Crystal, Space group, System, Method, Remark, Result
Al3 Mo4 Nb1, P4/mmm, -0.5% equibiaxial strain in (100), PET-OMat-S (machine-learned potential), -, ΔE vs. the undeformed cell 0.998 meV per atom; half-trace of the in-plane stress tensor (compression negative) -1.982 GPa
Ba1 Cr2 O5, Pmmn, uniaxial [001] strain of +4.5%, r2SCAN+rVV10, -, ΔE vs. the undeformed cell 3.208 meV per atom; applied uniaxial stress (σ > 0 for tension) 1.757 GPa
Cs2 S3 Si1, C2/m, "uniaxial ε_[100] = +3%, ε⊥ = 0", DFT (r2SCAN), -, ΔE vs. the undeformed cell 2.386 meV per atom; applied uniaxial stress (σ > 0 for tension) 0.800 GPa
Ga1 Li1 S4 Zn2, I4̄2m, -1.6% equibiaxial strain in (100), MACE-MPA-0+D3(BJ) (machine-learned potential), -, ΔE vs. the undeformed cell 2.315 meV per atom; half-trace of the in-plane stress tensor (compression negative) -1.211 GPa
rock-salt cadmium monosulfide, -, +1.2% equibiaxial strain in (111), DFT (LDA), -, ΔE vs. the undeformed cell 2.325 meV per atom; half-trace of the in-plane stress tensor (compression negative) 1.579 GPa
Ba2 O9 Sr1 Ti3, Amm2, -4.5% biaxial (010) strain at constant perpendicular cell length, MACE-MPA-0 (machine-learned potential), -, ΔE vs. the undeformed cell 64.66 meV per atom; half-trace of the in-plane stress tensor (compression negative) -20.13 GPa
Ba2 Ga1 Nb1 O6, P4/mmm, uniaxial [100] strain of -1.6%, r2SCAN+D3(BJ)-ATM, -, ΔE vs. the undeformed cell 2.855 meV per atom; applied uniaxial stress (σ > 0 for tension) -4.408 GPa
PuIr3B2, P6/mmm, +2.4% biaxial strain in the (0001) plane, MACE-MPA-0 (machine-learned potential), -, ΔE vs. the undeformed cell 19.44 meV per atom; half-trace of the in-plane stress tensor (compression negative) 9.280 GPa
Mo1 Ni2 Ru3, Amm2, uniaxial [100] strain of -1%, MACE-MPA-0 (machine-learned potential), -, ΔE vs. the undeformed cell 1.587 meV per atom; applied uniaxial stress (σ > 0 for tension) -3.827 GPa
C18H14O2Se2, P-1, -1.5% biaxial strain in the (010) plane, r2SCAN+D3(BJ), -, ΔE vs. the undeformed cell 0.297 meV per atom; half-trace of the in-plane stress tensor (compression negative) -0.321 GPa
rhombohedral perovskite BiAlO₃, -, +0.5% equibiaxial strain in (112̄0), DFT (PBEsol), -, ΔE vs. the undeformed cell 0.337 meV per atom; half-trace of the in-plane stress tensor (compression negative) 1.337 GPa
La3Y2LuO9, P3m1, "-2.25% biaxial strain in the (10-10) plane, other dimensions held", CHGNet 0.3.0 (machine-learned potential), -, ΔE vs. the undeformed cell 12.99 meV per atom; half-trace of the in-plane stress tensor (compression negative) -6.441 GPa
S2 Se2 V5, C2/m, +3.6% biaxial (001) strain at constant perpendicular cell length, PET-OMat-S (machine-learned potential), -, ΔE vs. the undeformed cell 27.55 meV per atom; half-trace of the in-plane stress tensor (compression negative) 7.735 GPa
Ir2 O8 Ti1 W1, Cmm2, -1% equibiaxial strain in (100), DFT (r2SCAN), -, ΔE vs. the undeformed cell 4.292 meV per atom; half-trace of the in-plane stress tensor (compression negative) -6.043 GPa
Ba4 Bi4 Ge1 Sn1, Cm, -1.2% equibiaxial strain in (010), optPBE-vdW, -, ΔE vs. the undeformed cell 1.983 meV per atom; half-trace of the in-plane stress tensor (compression negative) -0.622 GPa
cubic antiperovskite Ba₃SnO, -, +1.2% equibiaxial strain in (110), rSCAN, -, ΔE vs. the undeformed cell 2.084 meV per atom; half-trace of the in-plane stress tensor (compression negative) 0.971 GPa
BaCaGeS4, P21/m, -3% uniaxial strain along [100], PET-OMat-S (machine-learned potential), -, ΔE vs. the undeformed cell 3.559 meV per atom; applied uniaxial stress (σ > 0 for tension) -1.409 GPa
Si2N2O, Cmc21, +2.4% shear strain between [100] and [001], DFT (PBEsol), -, ΔE vs. the undeformed cell 1.214 meV per atom; shear stress component 1.339 GPa
C1 Si5 Sn4, R3m, +0.5% equibiaxial strain in (112̄0), GFN1-xTB (tight binding), -, ΔE vs. the undeformed cell 0.271 meV per atom; half-trace of the in-plane stress tensor (compression negative) 0.465 GPa
hexagonal uranium disilicide, -, +1% equibiaxial strain in (101̄0), PET-OMat-S (machine-learned potential), -, ΔE vs. the undeformed cell 1.883 meV per atom; half-trace of the in-plane stress tensor (compression negative) 1.674 GPa
C₁₀H₄Cl₅NO₂S, P1̄, uniaxial [001] strain of -1%, r2SCAN+D3(BJ), -, ΔE vs. the undeformed cell 0.047 meV per atom; applied uniaxial stress (σ > 0 for tension) -0.097 GPa
SnGeSSe3, P21/m, +3% biaxial strain in the (100) plane, optPBE-vdW, -, ΔE vs. the undeformed cell 15.40 meV per atom; half-trace of the in-plane stress tensor (compression negative) 3.094 GPa
Al1 Fe14 Mn1, Cmmm, "uniaxial ε_[001] = +1.5%, ε⊥ = 0", DFT (PBEsol), doubtful, ΔE vs. the undeformed cell 2.566 meV per atom
D019 V₃Sn, P6₃/mmc, -1.5% equibiaxial strain in (0001), PET-MAD-S 1.6 (machine-learned potential), -, ΔE vs. the undeformed cell 5.015 meV per atom; half-trace of the in-plane stress tensor (compression negative) -3.579 GPa